Calculated properties

[HSE06 ΔSCF] orthorhombic Hf0.5Zr0.5O2(100) on amorphous SiO2, Hf atom (bonded to 5 O at 1.99 to 2.46 Å and 2 F at 2.16 to 2.26 Å; bonded to the added F; 0.7 Å into the orthorhombic Hf0.5Zr0.5O2 from the interface) at an O vacancy with added 2 F (charge 0; 0.7 Å into the orthorhombic Hf0.5Zr0.5O2 from the interface) in a stack (remark: atoms' shifts narrowly missed their lab check; one small model of the interface; the alloy is an ordered stand-in; the frozen core made Hf's shifts 21% too large in test molecules): Hf 4f core-level shift (CLS) referenced to the same atom in the defect-free cell = 0.73 eV
[PBEsol ΔSCF on HSE06 geometries] HfO₂/SiO₂/Si(110), Hf atom (bonded to 5 O at 2.00 to 2.18 Å and 1 H at 2.04 Å; bonded to the added H; 4.0 Å into the amorphous HfO2 from the SiO2/HfO2 interface nearest the channel's lower face) at interstitial H (charge -1; 3.7 Å into the amorphous HfO2 from the SiO2/HfO2 interface nearest the channel's lower face) in a stack (remark: atoms' shifts narrowly missed their lab check; one small model of the interface; includes a wider rearrangement of the stack; a final state kept from drawing electrons into an empty level; the frozen core made Hf's shifts 21% too large in test molecules): Hf 4f core-level shift with respect to the mean binding energy in the interior of a-HfO₂ without the defect = -0.21 eV, initial-state component of the Hf 4f binding-energy shift, referenced to the average peak position inside the pristine a-HfO₂ = -0.14 eV, core-hole relaxation contribution to the Hf 4f chemical shift vs. the defect-free a-HfO₂ interior average = -0.07 eV
[HSE06 ΔSCF] monoclinic HfO2(001) on amorphous SiO2, Hf atom (bonded to 6 O at 2.07 to 2.37 Å; 2.0 Å from the defect's centre; 4.2 Å into the monoclinic HfO2 from the interface) at an O vacancy (charge -2; 5.9 Å into the monoclinic HfO2 from the interface) in a stack (remark: atoms' shifts narrowly missed their lab check; one small model of the interface; the frozen core made Hf's shifts 21% too large in test molecules): ΔEB(Hf 4f) relative to the average inside defect-free monoclinic HfO₂ = -2.35 eV
[PBEsol ΔSCF on HSE06 geometries] Hf₀.₅Zr₀.₅O₂/SiO₂/Si(001), Hf atom (bonded to 1 H at 1.82 Å and 5 O at 1.95 to 2.69 Å; bonded to the added H; 2.6 Å into the amorphous Hf0.5Zr0.5O2 from the SiO2/Hf0.5Zr0.5O2 interface nearest the channel's lower face) at interstitial H (charge -1; 1.6 Å into the amorphous Hf0.5Zr0.5O2 from the SiO2/Hf0.5Zr0.5O2 interface nearest the channel's lower face) in a stack (remark: atoms' shifts narrowly missed their lab check; one small model of the interface; includes a wider rearrangement of the stack; a final state kept from drawing electrons into an empty level; the frozen core made Hf's shifts 21% too large in test molecules): Hf 4f core-level shift with respect to the mean binding energy in the interior of a-Hf₀.₅Zr₀.₅O₂ without the defect = -0.55 eV, initial-state component of the Hf 4f binding-energy shift, referenced to the average peak position inside the pristine a-Hf₀.₅Zr₀.₅O₂ = -0.61 eV, core-hole relaxation contribution to the Hf 4f chemical shift vs. the defect-free a-Hf₀.₅Zr₀.₅O₂ interior average = 0.06 eV